Relaxed structures from a DFT study of these cases:
- an N vacancy with added 2 F near the interface of SiO2 on the polar faces of GaN
- an N vacancy near the interface of SiO2 on the polar faces of GaN

They can include metastable forms and reference structures, such as a clean host or a free molecule. Learned potentials proposed many of the starting structures, and made any amorphous part.

A periodic cell (F2Ga79H6N74O73Si33, charge -1), relaxed in r2SCAN:
267
Lattice="11.4786 0 0 -0.4415 11.4701 0 0.483 -0.349 25.1699" pbc="T T T"
N 2.307 8.889 0.419
N 8.47 7.247 0.51
N 4.608 11.158 0.578
N 9.392 4.224 0.683
N 6.262 4.926 0.724
N 3.233 5.777 0.702
N 0.124 6.519 0.704
N 5.424 8.059 0.671
N 1.902 0.506 0.833
N 1.026 3.514 0.831
N 10.724 9.607 0.811
N 7.737 10.4 0.823
N 10.332 1.232 0.886
N 7.212 1.971 0.871
N 4.126 2.771 0.944
Ga 10.268 7.779 1.248
Ga 4.084 9.394 1.198
Ga 3.736 0.93 1.329
Ga 8.027 5.473 1.26
Ga 1.889 7.103 1.251
Ga 7.212 8.596 1.317
Ga 1.042 10.136 1.312
Ga 6.772 0.16 1.364
Ga 8.992 2.473 1.421
Ga 2.777 4.041 1.429
Ga 11.134 4.779 1.352
Ga 5.011 6.247 1.355
Ga 0.579 1.752 1.488
Ga 5.897 3.232 1.507
Ga 9.471 10.934 1.477
N 8.083 5.542 3.245
N 1.916 7.094 3.226
N 10.272 7.825 3.231
N 4.11 9.367 3.193
N 6.773 0.173 3.32
N 3.704 0.942 3.304
N 11.168 4.77 3.305
N 5.006 6.303 3.293
N 7.212 8.584 3.263
N 1.045 10.121 3.266
N 0.606 1.733 3.403
N 8.975 2.486 3.368
N 5.895 3.24 3.416
N 2.787 4.028 3.357
N 9.441 10.897 3.395
Ga 1.939 0.433 3.948
Ga 3.234 5.824 3.94
Ga 0.142 6.569 3.893
Ga 8.53 7.309 3.928
Ga 5.431 8.1 3.901
Ga 2.371 8.859 3.916
Ga 10.764 9.592 3.934
Ga 7.659 10.369 3.949
Ga 4.565 11.129 3.941
Ga 10.313 1.221 4.012
Ga 7.217 1.95 4
Ga 4.111 2.729 3.986
Ga 1.02 3.527 4
Ga 9.401 4.284 3.957
Ga 6.337 5.046 3.967
N 1.935 0.445 5.892
N 10.322 1.217 5.949
N 7.215 1.966 5.932
N 4.12 2.747 5.926
N 1.026 3.523 5.93
N 9.409 4.288 5.902
N 6.336 5.056 5.909
N 3.253 5.823 5.881
N 0.156 6.571 5.854
N 8.538 7.326 5.893
N 5.451 8.104 5.864
N 2.382 8.866 5.868
N 10.78 9.614 5.879
N 7.668 10.377 5.893
N 4.576 11.14 5.897
Ga 3.693 0.952 6.544
Ga 8.983 2.498 6.549
Ga 2.796 4.046 6.542
Ga 1.919 7.085 6.523
Ga 10.322 7.844 6.521
Ga 7.208 8.609 6.53
Ga 1.061 10.138 6.54
Ga 9.444 10.878 6.534
Ga 6.788 0.175 6.552
Ga 0.628 1.723 6.562
Ga 5.898 3.268 6.551
Ga 11.175 4.799 6.555
Ga 8.091 5.542 6.572
Ga 5.012 6.328 6.556
Ga 4.139 9.363 6.557
N 1.922 7.09 8.45
N 6.807 0.172 8.494
N 3.708 0.972 8.487
N 0.654 1.722 8.515
N 8.979 2.497 8.474
N 5.913 3.29 8.486
N 2.792 4.064 8.468
N 11.166 4.796 8.492
N 8.092 5.547 8.543
N 5.025 6.335 8.507
N 10.312 7.865 8.47
N 7.222 8.617 8.497
N 4.166 9.367 8.521
N 1.087 10.154 8.481
N 9.461 10.877 8.466
Ga 10.319 1.213 9.048
Ga 8.557 7.343 8.991
Ga 7.213 1.979 9.119
Ga 4.127 2.794 9.082
Ga 1.038 3.549 9.133
Ga 2.367 8.846 9.124
Ga 4.592 11.184 9.12
Ga 1.979 0.44 9.191
Ga 9.421 4.255 9.191
Ga 6.312 5.059 9.234
Ga 3.245 5.835 9.163
Ga 0.157 6.595 9.156
Ga 5.488 8.082 9.195
Ga 10.812 9.629 9.181
Ga 7.72 10.391 9.166
N 10.34 1.221 10.949
F 8.289 7.398 10.933
N 7.186 1.937 11.032
N 4.106 2.833 10.963
N 0.151 6.607 11.023
N 1.009 3.529 11.095
N 9.41 4.179 11.127
N 3.256 5.84 11.072
N 2.403 8.851 11.057
N 10.915 9.679 11.067
N 7.797 10.391 11.116
N 4.584 11.201 11.087
N 6.244 5.066 11.186
N 5.501 8.116 11.218
N 2.038 0.489 11.267
Ga 0.594 1.718 11.477
Ga 4.132 9.409 11.47
Ga 6.845 0.192 11.723
Ga 8.967 2.362 11.734
Ga 11.172 4.877 11.693
Ga 9.63 10.911 11.706
Ga 3.833 1.124 11.771
Ga 5.844 3.156 11.788
Ga 2.795 4.07 11.761
Ga 1.887 7.048 11.79
Ga 4.929 6.32 11.941
Ga 1.126 10.119 11.86
Ga 7.958 5.08 12.017
Ga 7.175 8.773 11.952
Ga 10.523 7.95 12.325
F 7.239 3.611 13.056
O 10.836 -0.083 13.339
O 4.821 1.982 13.256
H 2.79 3.992 13.28
H 1.857 6.985 13.307
O 8.926 1.686 13.412
O 8.648 5.882 13.433
O 6.146 11.21 13.434
O 11.251 5.231 13.473
O 1.479 9.675 13.588
O 7.277 8.861 13.741
O 4.78 6.352 13.776
Si 9.785 0.679 14.325
Si 9.914 5.421 14.333
Si 6.965 10.287 14.472
Si 4.787 2.362 14.859
Si 2.328 9.416 14.914
O 3.446 10.603 14.948
O 3.152 8.024 14.992
O 8.344 11.017 14.954
O 5.812 3.61 15.064
O 9.733 3.993 15.103
Si 3.907 6.595 15.12
O 3.278 2.788 15.286
O 2.779 5.413 15.303
O 10.566 1.509 15.489
O 9.929 6.56 15.507
O 0.779 3.543 15.739
O 5.954 10.16 15.744
O 5.282 1.143 15.796
Si 2.338 3.969 15.9
Si 10.722 3.054 15.973
O 7.466 5.636 16.042
Si 4.605 11.02 15.997
O 1.434 9.501 16.249
Si 6.721 4.178 16.273
O 4.79 6.657 16.531
Si 8.643 6.725 16.467
O 8.246 8.312 16.607
O 7.745 3.05 16.803
O 10.434 9.839 16.884
O 10.228 3.152 17.54
O 2.588 4.041 17.48
O 5.644 4.377 17.472
Si 8.957 9.502 17.467
Si 0.44 9.551 17.488
O 4.084 10.719 17.498
O 7.989 10.784 17.706
Si 5.239 5.88 17.904
O 9.105 6.324 17.968
Si 8.702 3.031 18.118
O 0.486 8.142 18.315
O 0.894 10.759 18.497
O 6.564 6.398 18.746
O 8.494 1.649 18.918
Si 2.685 4.802 18.879
O 3.989 5.776 18.923
Si 4.77 -0.254 19.015
Si 7.912 0.148 19.011
O 9.306 9.041 18.996
O 6.321 0.15 19.142
O 8.238 4.228 19.135
O 1.388 5.734 19.135
Si 8.075 5.851 19.119
O 3.919 1.104 19.274
Si 0.943 7.224 19.571
O 2.806 3.593 19.931
Si 1.119 -0.216 20.033
O 3.919 9.989 20.012
O 1.594 1.309 20.322
Si 3.058 2.045 20.281
O 2.227 7.927 20.262
Si 9.369 9.981 20.321
O 8.041 10.892 20.353
O 10.598 11.034 20.386
O 8.559 6.484 20.526
O 11.198 7.027 20.637
Si 2.78 9.291 20.933
O 1.543 10.329 21.035
Si 9.749 7.27 21.297
O 9.482 8.86 21.463
O 3.925 2.181 21.642
O 5.346 0.051 22.307
O 3.216 8.909 22.457
Si 4.832 1.493 22.771
O 9.681 6.733 22.853
O 5.742 8.985 23.379
O 6.056 2.26 23.52
O 4.92 4.482 23.497
O 11.087 4.59 23.524
O 2.335 5.094 23.542
O 1.087 7.689 23.521
O 9.787 2.245 23.604
O 8.372 4.418 23.611
O 6.993 6.589 23.648
O 1.138 1.225 23.71
O 7.803 -0.222 23.775
O 4.303 6.931 23.785
Si 2.272 8.727 23.779
O 8.34 8.662 23.816
Ga 5.615 10.726 23.751
O 9.93 10.679 23.798
O 3.717 1.063 23.939
Ga 6.612 4.023 23.942
Ga 0.756 5.927 23.913
Si 8.545 7.079 23.945
O 1.654 10.238 23.857
Si 9.803 3.786 24.029
Ga 10.876 0.919 24.085
Si 3.787 5.413 24.077
Si 5.754 7.59 24.071
Si 2.326 0.314 24.246
Si 8.464 10.2 24.221
H 7.672 1.59 25.014
H 1.518 3.115 24.977
H 11.154 9.371 24.963
H 4.681 2.449 25.098

A periodic cell (F2Ga79H6N74O73Si33, net moment 1 μB), relaxed in r2SCAN:
267
Lattice="11.4786 0 0 -0.4415 11.4701 0 0.483 -0.349 25.1699" pbc="T T T"
N 2.284 8.88 0.432
N 8.448 7.235 0.491
N 4.581 11.141 0.587
N 9.364 4.212 0.69
N 6.235 4.913 0.737
N 3.208 5.764 0.705
N 0.103 6.509 0.706
N 5.398 8.041 0.674
N 0.998 3.5 0.839
N 10.695 9.594 0.817
N 7.707 10.379 0.82
N 1.872 0.493 0.85
N 10.301 1.222 0.894
N 7.182 1.955 0.883
N 4.094 2.757 0.96
Ga 10.239 7.766 1.238
Ga 4.059 9.379 1.204
Ga 3.708 0.914 1.333
Ga 11.107 4.767 1.345
Ga 8 5.466 1.252
Ga 1.866 7.091 1.252
Ga 7.185 8.576 1.308
Ga 1.013 10.122 1.315
Ga 6.745 0.141 1.364
Ga 8.96 2.461 1.424
Ga 2.748 4.03 1.432
Ga 4.982 6.233 1.359
Ga 0.548 1.738 1.494
Ga 5.867 3.216 1.514
Ga 9.438 10.922 1.472
N 8.043 5.529 3.247
N 1.887 7.078 3.233
N 10.237 7.809 3.232
N 4.074 9.351 3.208
N 6.735 0.155 3.326
N 3.668 0.924 3.318
N 11.131 4.752 3.302
N 4.968 6.287 3.3
N 7.173 8.569 3.266
N 1.011 10.103 3.273
N 0.567 1.713 3.414
N 8.933 2.469 3.377
N 5.854 3.222 3.428
N 2.751 4.012 3.366
N 9.399 10.882 3.396
Ga 1.902 0.414 3.949
Ga 9.363 4.27 3.946
Ga 3.2 5.806 3.945
Ga 0.111 6.55 3.876
Ga 8.492 7.295 3.92
Ga 5.393 8.08 3.905
Ga 2.334 8.843 3.922
Ga 10.726 9.582 3.921
Ga 7.618 10.354 3.947
Ga 4.531 11.112 3.949
Ga 10.27 1.203 4.012
Ga 7.175 1.931 4.003
Ga 4.07 2.711 3.993
Ga 0.982 3.509 3.993
Ga 6.296 5.028 3.963
N 0.126 6.544 5.842
N 1.889 0.42 5.9
N 7.16 1.946 5.943
N 4.067 2.724 5.945
N 0.978 3.498 5.926
N 9.363 4.273 5.899
N 6.281 5.03 5.913
N 3.213 5.799 5.895
N 8.495 7.313 5.897
N 5.399 8.077 5.88
N 2.336 8.85 5.887
N 10.736 9.609 5.87
N 7.615 10.365 5.903
N 4.536 11.118 5.918
N 10.267 1.195 5.958
Ga 3.643 0.923 6.547
Ga 0.578 1.701 6.549
Ga 8.926 2.484 6.535
Ga 2.737 4.025 6.545
Ga 11.134 4.774 6.535
Ga 8.033 5.521 6.545
Ga 1.883 7.062 6.518
Ga 10.3 7.83 6.468
Ga 7.153 8.598 6.52
Ga 1.01 10.121 6.547
Ga 9.391 10.854 6.534
Ga 6.741 0.161 6.576
Ga 5.845 3.245 6.557
Ga 4.968 6.3 6.573
Ga 4.093 9.343 6.569
N 10.309 7.85 8.409
N 6.757 0.164 8.544
N 3.643 0.928 8.5
N 0.586 1.689 8.5
N 8.909 2.496 8.464
N 5.842 3.26 8.509
N 2.709 4.039 8.48
N 11.12 4.767 8.483
N 8.014 5.538 8.523
N 4.976 6.295 8.547
N 1.888 7.063 8.456
N 7.162 8.601 8.496
N 4.113 9.343 8.549
N 1.018 10.134 8.511
N 9.396 10.844 8.486
Ga 8.537 7.334 8.865
Ga 10.248 1.206 9.012
Ga 7.162 1.978 9.148
Ga 4.037 2.759 9.054
Ga 9.354 4.265 9.141
Ga 0.12 6.559 9.087
Ga 2.308 8.823 9.128
Ga 4.537 11.161 9.142
Ga 1.9 0.431 9.206
Ga 0.961 3.485 9.157
Ga 3.19 5.797 9.184
Ga 5.441 8.052 9.207
Ga 10.746 9.604 9.16
Ga 7.654 10.356 9.202
Ga 6.26 5.013 9.258
F 8.763 7.573 10.716
N 10.202 1.223 10.893
N 3.958 2.78 10.931
N 0.12 6.563 10.984
N 7.126 1.985 11.101
N 0.886 3.438 11.126
N 9.306 4.27 11.064
N 3.187 5.792 11.107
N 2.32 8.821 11.071
N 10.823 9.64 11.134
N 4.528 11.174 11.147
N 5.421 8.078 11.228
N 7.706 10.347 11.178
N 1.931 0.454 11.264
N 6.177 4.943 11.284
Ga 4.057 9.367 11.466
Ga 0.427 1.61 11.662
Ga 8.928 2.452 11.707
Ga 5.671 3.109 11.723
Ga 11.09 4.809 11.662
Ga 9.524 10.948 11.685
Ga 6.786 0.204 11.756
Ga 3.725 1.083 11.752
Ga 2.67 4.014 11.777
Ga 1.858 7.018 11.821
Ga 10.479 7.859 11.884
Ga 1.095 10.111 11.897
Ga 7.912 5.21 12.04
Ga 4.878 6.275 11.983
Ga 7.043 8.732 12.096
F 7.563 6.982 12.621
O 10.983 0.289 13.177
O 4.83 2.079 13.204
H 2.65 3.944 13.296
H 1.689 7.024 13.332
O 11.103 5.193 13.42
O 6.718 0.161 13.536
O 9.096 2.056 13.468
O 1.502 9.795 13.632
O 8.461 4.789 13.675
O 4.755 6.295 13.805
O 7.145 9.158 13.828
Si 9.918 0.943 14.288
Si 9.833 5.234 14.391
Si 7.026 10.604 14.521
Si 4.921 2.49 14.805
O 8.529 11.2 14.821
O 6.104 3.614 14.869
O 3.238 8.12 14.873
Si 2.412 9.511 14.919
O 3.549 10.684 14.94
Si 3.913 6.67 15.138
O 9.681 6.706 15.116
O 3.473 3.042 15.234
O 2.719 5.566 15.379
O 10.732 1.611 15.507
O 10.047 4.214 15.599
O 5.271 1.301 15.823
O 6.086 10.484 15.841
O 0.995 3.478 15.939
Si 2.489 4.078 15.984
O 7.431 5.779 15.986
Si 4.639 11.18 16.039
Si 10.944 3.056 16.22
Si 6.85 4.254 16.173
Si 8.627 6.859 16.332
O 1.562 9.535 16.279
O 4.79 6.756 16.54
O 8.301 8.448 16.572
O 7.903 3.187 16.786
O 10.549 9.862 16.864
O 5.681 4.425 17.294
O 2.841 4.107 17.535
Si 0.544 9.586 17.506
Si 9.065 9.582 17.463
O 4.057 10.835 17.503
O 10.37 2.963 17.749
O 8.159 10.91 17.698
Si 5.333 5.915 17.846
O 9.201 6.389 17.784
Si 8.783 3.065 18.158
O 0.578 8.178 18.329
O 0.975 10.802 18.51
O 6.687 6.428 18.627
Si 2.846 4.867 18.938
Si 4.808 -0.213 19.037
Si 7.967 0.184 19.014
O 8.387 1.735 18.968
O 4.171 5.809 18.971
Si 8.213 5.939 18.997
O 9.394 9.1 18.985
O 6.383 0.062 19.103
O 8.393 4.327 19.11
O 1.531 5.791 19.128
O 4.035 1.18 19.342
Si 1.033 7.258 19.588
Si 1.18 -0.156 20.038
O 2.896 3.66 19.992
O 3.942 10.031 20.023
O 1.661 1.369 20.303
Si 3.123 2.103 20.322
O 2.29 7.973 20.303
Si 9.448 10.034 20.319
O 8.659 6.608 20.396
O 8.107 10.927 20.351
O 10.654 11.112 20.371
O 11.281 7.033 20.639
Si 2.817 9.347 20.968
O 1.581 10.389 21.06
Si 9.821 7.316 21.268
O 9.598 8.911 21.456
O 3.923 2.218 21.719
O 5.353 0.062 22.31
O 3.228 8.967 22.501
Si 4.827 1.486 22.815
O 9.659 6.731 22.801
O 5.741 8.973 23.385
O 4.912 4.484 23.497
O 11.063 4.592 23.536
O 2.319 5.067 23.545
O 1.096 7.669 23.509
O 6.038 2.249 23.588
O 9.765 2.242 23.607
O 8.353 4.426 23.621
O 6.974 6.583 23.641
O 1.122 1.223 23.727
O 7.783 -0.229 23.785
O 4.275 6.926 23.787
Si 2.257 8.727 23.793
O 8.342 8.656 23.787
Ga 5.597 10.712 23.754
O 9.912 10.678 23.81
Ga 0.75 5.914 23.911
Si 8.531 7.069 23.912
O 1.593 10.219 23.885
O 3.707 1.01 23.963
Si 9.781 3.782 24.033
Ga 6.596 4.021 23.956
Ga 10.854 0.918 24.088
Si 3.769 5.401 24.075
Si 5.732 7.576 24.07
Si 8.444 10.188 24.216
Si 2.297 0.295 24.26
H 7.634 1.578 25.026
H 1.494 3.094 24.985
H 11.13 9.367 24.97
H 4.661 2.44 25.115

A periodic cell (F2Ga79H6N74O73Si33, charge +1), relaxed in r2SCAN:
267
Lattice="11.4786 0 0 -0.4415 11.4701 0 0.483 -0.349 25.1699" pbc="T T T"
N 2.295 8.854 0.436
N 8.452 7.205 0.498
N 4.585 11.117 0.598
N 9.372 4.185 0.696
N 6.241 4.885 0.747
N 3.217 5.737 0.708
N 0.113 6.484 0.71
N 5.402 8.016 0.679
N 1.004 3.469 0.844
N 10.698 9.564 0.825
N 7.71 10.359 0.84
N 1.875 0.463 0.854
N 10.306 1.195 0.902
N 7.187 1.928 0.896
N 4.1 2.727 0.97
Ga 10.244 7.735 1.239
Ga 4.065 9.353 1.208
Ga 3.708 0.885 1.339
Ga 11.115 4.739 1.344
Ga 8.007 5.437 1.255
Ga 1.876 7.066 1.252
Ga 7.19 8.551 1.31
Ga 1.019 10.092 1.311
Ga 6.746 0.116 1.376
Ga 8.966 2.433 1.429
Ga 2.754 4.001 1.429
Ga 4.989 6.208 1.36
Ga 0.553 1.707 1.499
Ga 5.871 3.187 1.52
Ga 9.444 10.895 1.479
N 1.895 7.043 3.241
N 10.243 7.772 3.24
N 4.082 9.316 3.217
N 6.739 0.119 3.343
N 3.669 0.887 3.33
N 11.137 4.714 3.307
N 8.049 5.491 3.256
N 4.976 6.253 3.306
N 7.179 8.533 3.275
N 1.015 10.068 3.276
N 0.57 1.673 3.423
N 8.938 2.43 3.388
N 5.857 3.185 3.439
N 2.756 3.974 3.368
N 9.404 10.845 3.408
Ga 9.368 4.231 3.943
Ga 3.209 5.765 3.938
Ga 0.119 6.511 3.872
Ga 8.496 7.257 3.919
Ga 5.399 8.045 3.907
Ga 2.339 8.812 3.918
Ga 10.733 9.546 3.919
Ga 1.903 0.374 3.956
Ga 10.275 1.164 4.019
Ga 7.178 1.894 4.008
Ga 4.072 2.674 3.995
Ga 0.99 3.469 3.989
Ga 6.3 4.991 3.963
Ga 7.624 10.316 3.952
Ga 4.533 11.076 3.953
N 0.136 6.495 5.85
N 1.887 0.373 5.918
N 0.985 3.448 5.928
N 9.364 4.222 5.902
N 6.284 4.985 5.919
N 3.227 5.747 5.892
N 8.5 7.266 5.907
N 5.407 8.035 5.893
N 2.34 8.818 5.891
N 10.742 9.565 5.877
N 7.623 10.317 5.919
N 4.538 11.077 5.929
N 10.271 1.145 5.976
N 7.161 1.901 5.955
N 4.065 2.68 5.955
Ga 8.928 2.434 6.536
Ga 2.739 3.981 6.549
Ga 11.136 4.715 6.517
Ga 8.036 5.47 6.537
Ga 1.908 7.022 6.486
Ga 10.305 7.786 6.453
Ga 7.16 8.55 6.528
Ga 9.398 10.801 6.541
Ga 6.744 0.113 6.574
Ga 3.643 0.879 6.551
Ga 0.582 1.657 6.557
Ga 5.842 3.201 6.555
Ga 4.975 6.256 6.572
Ga 4.099 9.301 6.569
Ga 1.007 10.074 6.558
N 1.936 7.021 8.42
N 10.323 7.793 8.404
N 6.758 0.103 8.548
N 3.633 0.877 8.511
N 0.585 1.643 8.522
N 8.907 2.434 8.475
N 5.83 3.21 8.514
N 2.699 3.992 8.498
N 11.115 4.694 8.474
N 8.013 5.478 8.526
N 7.182 8.537 8.525
N 1.003 10.078 8.548
N 9.406 10.774 8.511
N 4.988 6.249 8.554
N 4.119 9.296 8.559
Ga 8.555 7.265 8.854
Ga 10.25 1.142 9.014
Ga 0.171 6.491 8.969
Ga 7.148 1.922 9.132
Ga 4.028 2.706 9.06
Ga 9.343 4.205 9.126
Ga 2.317 8.774 9.124
Ga 4.533 11.114 9.138
Ga 1.893 0.382 9.22
Ga 0.955 3.434 9.175
Ga 3.208 5.747 9.181
Ga 5.447 8.005 9.214
Ga 10.74 9.526 9.187
Ga 7.655 10.301 9.21
Ga 6.258 4.96 9.255
F 8.934 7.367 10.731
N 0.267 6.464 10.839
N 10.198 1.127 10.896
N 3.93 2.724 10.945
N 7.103 1.931 11.083
N 9.287 4.208 11.078
N 3.227 5.731 11.113
N 2.317 8.776 11.08
N 4.511 11.133 11.147
N 0.847 3.404 11.204
N 5.411 8.042 11.246
N 7.699 10.284 11.189
N 1.897 0.394 11.279
N 6.167 4.889 11.29
N 10.781 9.473 11.277
Ga 4.05 9.331 11.469
Ga 11.053 4.82 11.561
Ga 6.77 0.158 11.746
Ga 0.396 1.548 11.716
Ga 8.909 2.37 11.656
Ga 5.654 3.055 11.725
Ga 10.579 7.622 11.736
Ga 9.502 10.873 11.735
Ga 3.703 1.026 11.758
Ga 2.673 3.969 11.802
Ga 1.92 6.964 11.783
Ga 1.092 10.048 11.93
Ga 4.896 6.236 11.998
Ga 7.884 5.14 12.052
Ga 6.992 8.72 12.143
F 7.602 6.975 12.548
O 10.447 6.122 12.952
O 10.956 0.326 13.206
O 4.851 2.063 13.217
H 2.646 3.917 13.325
H 1.588 6.956 13.28
O 9 2.05 13.429
O 6.687 0.038 13.517
O 1.485 9.822 13.669
O 8.324 4.84 13.763
O 4.774 6.351 13.816
O 7.27 9.108 13.866
Si 9.857 0.996 14.285
Si 9.654 5.555 14.295
Si 7.044 10.558 14.54
Si 4.968 2.499 14.811
O 6.073 3.7 14.83
O 3.189 8.134 14.841
O 8.513 11.233 14.837
O 10.507 4.424 15.024
Si 2.409 9.548 14.951
O 3.555 10.711 14.974
Si 3.896 6.706 15.136
O 9.553 6.892 15.189
O 3.542 3.03 15.307
O 2.74 5.555 15.335
O 10.624 1.764 15.47
O 5.391 1.307 15.796
O 6.088 10.432 15.842
O 1.1 3.401 15.894
Si 10.994 3.246 16.019
Si 2.547 4.085 16.002
O 7.298 5.988 15.953
Si 6.796 4.425 16.099
Si 4.677 11.198 16.05
O 1.571 9.585 16.314
Si 8.481 7.04 16.387
O 7.979 3.461 16.628
O 4.721 6.832 16.56
O 8.208 8.621 16.632
O 10.546 9.921 16.853
O 5.665 4.519 17.267
O 10.365 3.39 17.514
Si 0.529 9.629 17.526
Si 9.063 9.72 17.484
O 4.117 10.902 17.528
O 2.803 4.209 17.563
O 8.179 11.06 17.67
O 9.11 6.516 17.784
Si 5.286 5.994 17.86
Si 8.809 3.288 18.025
O 0.543 8.2 18.306
O 6.629 6.53 18.637
O 0.948 10.826 18.553
O 8.493 1.906 18.777
Si 8.019 0.376 18.968
Si 2.821 4.937 18.984
O 4.146 5.878 18.998
Si 8.152 6.052 19.016
O 9.394 9.251 19.005
Si 4.869 -0.125 19.059
O 6.431 0.261 19.099
O 8.351 4.442 19.072
O 1.511 5.857 19.216
O 4.036 1.233 19.358
Si 1.013 7.347 19.606
O 2.923 3.721 20.02
O 4.04 10.09 20.032
Si 1.215 -0.088 20.077
O 1.65 1.459 20.28
Si 3.128 2.158 20.339
O 2.274 8.109 20.262
O 8.174 11.159 20.319
O 8.622 6.704 20.404
Si 9.443 10.162 20.357
O 10.715 11.146 20.49
O 11.248 7.181 20.651
Si 2.882 9.431 20.967
O 1.706 10.537 21.088
Si 9.78 7.418 21.282
O 9.484 9.004 21.474
O 3.918 2.231 21.744
O 5.363 0.064 22.315
O 3.253 8.976 22.491
Si 4.825 1.481 22.828
O 9.653 6.769 22.791
O 5.736 8.96 23.396
O 4.929 4.484 23.49
O 11.055 4.595 23.536
O 1.133 7.637 23.494
O 6.035 2.238 23.61
O 9.773 2.228 23.611
O 8.362 4.423 23.631
O 2.327 5.028 23.553
O 6.968 6.562 23.643
O 1.124 1.193 23.73
O 7.785 -0.245 23.799
O 4.264 6.916 23.794
O 8.318 8.635 23.827
Si 2.284 8.703 23.781
Ga 5.597 10.701 23.758
O 9.911 10.652 23.83
Ga 0.766 5.893 23.912
Si 8.525 7.047 23.919
O 1.599 10.186 23.892
O 3.71 0.984 23.971
Si 9.788 3.767 24.038
Ga 6.603 4.008 23.963
Ga 10.855 0.895 24.092
Si 3.776 5.381 24.076
Si 5.729 7.559 24.073
Si 8.441 10.169 24.236
Si 2.3 0.265 24.261
H 7.637 1.549 25.039
H 1.5 3.059 24.99
H 11.13 9.339 24.978
H 4.676 2.405 25.125
